{"compound": "reaction I2* → 2 I* on Si-terminated CoSi2(111)", "method": "rev-vdW-DF2", "remark": "this method missed its lab check; the path may rise further; only an estimate, as no saddle converged", "forward barrier E_a,fwd, referenced to the adsorbed reactant [eV]": 0.01, "transition-state energy referenced to the vapor-phase reactant [eV]": -1.11}
{"compound": "SiHOH* dissociation into OH* and SiH* on Ru(10-11)", "method": "RPBE//rev-vdW-DF2", "forward barrier E_a,fwd, referenced to the adsorbed reactant [eV]": 0.91}
{"compound": "dissociation of adsorbed TaF3 into TaF2* and F* on Si-terminated TaSi2(10-12)", "method": "rev-vdW-DF2", "remark": "this method missed its lab check", "forward barrier E_a,fwd, referenced to the adsorbed reactant [eV]": 0.51, "transition-state energy referenced to the vapor-phase reactant [eV]": -2.58}
{"compound": "dissociation of adsorbed CCO into adsorbed C2 and O on Mo(110)", "method": "optB88-vdW//rev-vdW-DF2", "remark": "the same calculation in rev-vdW-DF2 missed its lab check", "forward barrier E_a,fwd, referenced to the adsorbed reactant [eV]": 0.52}
{"compound": "the reaction cyclo[CH(SiH2)CHCHCHCH]* → cyclo[CH(SiH)CHCHCHCH]* + H* on Si-terminated TiSi(210) (axes b < c < a)", "method": "RPBE//rev-vdW-DF2", "forward barrier E_a,fwd, referenced to the adsorbed reactant [eV]": 0.32}
{"compound": "reaction CNH2* → NH2* + C* on N-terminated ε-TaN(10-11)", "method": "RPBE//rev-vdW-DF2", "forward barrier E_a,fwd, referenced to the adsorbed reactant [eV]": 1.19}
{"compound": "the reaction Al(CH3)2ClF* → Al(CH3)2Cl* + F* on Al-terminated Al3Ta(110)", "method": "r²SCAN+rVV10//rev-vdW-DF2", "remark": "the same calculation in rev-vdW-DF2 missed its lab check; the barrier may be too low, as DFT didn't follow the whole path", "forward barrier E_a,fwd, referenced to the adsorbed reactant [eV]": 1.14}
{"compound": "dissociation of adsorbed CO2 into CO* and O* on Si-terminated NiSi2(111)", "method": "optB88-vdW//rev-vdW-DF2", "remark": "the same calculation in rev-vdW-DF2 missed its lab check", "forward barrier E_a,fwd, referenced to the adsorbed reactant [eV]": 0.58, "transition-state energy referenced to the vapor-phase reactant [eV]": 0.28}
{"compound": "surface reaction SiH3Cl* → SiH3* + Cl* on the Si-terminated PtSi(011) surface (axes b < a < c)", "method": "RPBE//rev-vdW-DF2", "remark": "the reactant is unbound in this method, so this means little", "forward barrier E_a,fwd, referenced to the adsorbed reactant [eV]": 0.70}
{"compound": "the reaction SiBrCl3* → SiBrCl2* + Cl* on Si-terminated Mo3Si(110)", "method": "rev-vdW-DF2", "remark": "this method missed its lab check; an adsorbed state has a lower form, perhaps behind a barrier; DFT didn't follow the whole path", "forward barrier E_a,fwd, referenced to the adsorbed reactant [eV]": 0.17}
{"compound": "CH2OH* → CHOH* + H* on Al/Ni-terminated NiAl(110)", "method": "r²SCAN+rVV10//rev-vdW-DF2", "remark": "the same calculation in rev-vdW-DF2 missed its lab check", "forward barrier E_a,fwd, referenced to the adsorbed reactant [eV]": 0.74}
{"compound": "surface reaction SiHN(C(CH3)(NCH3))(CH3)(ads) → SiN(C(CH3)(NCH3))(CH3)(ads) + H(ads) on δ-Ni2Si(100) (Ni termination, b < a < c setting)", "method": "RPBE//rev-vdW-DF2", "remark": "the surface itself rearranges; the top lies below the separated reactants or products", "forward barrier E_a,fwd, referenced to the adsorbed reactant [eV]": -0.14}